DFT results

Zr₂TiNbN₄ [P6̄m2, hexagonal] was studied in PET-MAD-S 1.6 (machine-learned potential), where its elastic stiffness constant C44 equals 152.2 GPa, its Poisson's ratio (Voigt–Reuss–Hill average) equals 0.203, its longitudinal acoustic velocity (polycrystalline average) equals 8.192 km s⁻¹, its shear sound speed (polycrystalline) equals 5.003 km s⁻¹ and its Debye temperature from elastic wave velocities equals 738.1 K.
Within HSE12, the Sr_{Rb} defect in Rb₂CoS₂ [Ibam, orthorhombic] (site fraction 1/12) (remark: not the ground state) is found to have a calculated largest energy gap near the Fermi level of 2.230 eV, a calculated HOMO-LUMO energy gap ΔE_HL of 2.230 eV, a net magnetic moment of the simulation cell (spin only) of 17 μ_B and a highest spin magnetic moment among all atomic sites of 2.643 μ_B.
The neutral V_{Br} defect (site 2 of 2) in PtBr₂I₂ [P1̄, triclinic] (30 atoms per supercell, pure elements as reference) was studied in DFT (LDA) (remark: doubtful: it includes the strain energy of another functional's geometry), where its defect formation energy equals 1.53 eV.
The neutral Ga_{Y} defect in YGa₃ [Pm3̄m, cubic] (periodic cell with 32 atoms) was studied in DFT (PBEsol) (remark: doubtful), where its electronic density of states near the Fermi level (within about 0.4 eV) equals 0.375 states/eV per atom.
Within DFT (PBEsol), Y₅ZrSb₆ [C2/m, monoclinic] is found to have an incompressibility of 71 GPa.
The Lu_{Ca} defect in cubic CaSiO₃ perovskite [Pm3̄m, cubic] (site fraction 1/8) was studied in vdW-DF-cx (remark: doubtful), where its net magnetic moment of the simulation cell (spin only) equals 0.160 μ_B and its highest spin magnetic moment among all atomic sites equals 0.011 μ_B.
Within hybrid DFT (HSE06), the (11-20) surface of Sc4Ir3Ag [R-3m] (4.6 Å film) (remark: doubtful: it includes the strain energy of another functional's geometry) is found to have an E_surf of 1.53 J/m².
Within vdW-DF-C09, a sheet of CaOCl [C2/m] (1 layer) is found to have a CBM depth below vacuum of 4.78 eV.
Sc substituting for V in alpha-V2O5 [Pmmn] (1 in 8) was studied in DFT (r2SCAN) (remark: doubtful), where its net magnetic moment of the simulation cell (spin only) equals 2 μ_B and its highest spin magnetic moment among all atomic sites equals 1.511 μ_B.
Within DFT (r2SCAN), the neutral Ti_{Mo} defect (site 4 of 4) in TiNbMo₆ [Amm2, orthorhombic] (32 atoms per supercell, pure elements as reference) is found to have a defect formation energy of 0.01 eV.
The Li_{As} defect in Ag₃AsS₄ [Pmn2₁, orthorhombic] (site fraction 1/4) was studied in DFT (PBEsol), where its calculated HOMO-LUMO energy gap ΔE_HL equals 0.000 eV.
A (10-10) film of Ti6SnSb2 (about 12 Å thick (on the ordered crystal's own axes), with Ta for the outermost Ti) was studied in DFT (LDA), where its electronic density of states near the Fermi level (within about 0.2 eV) equals 0.923 states/eV per atom.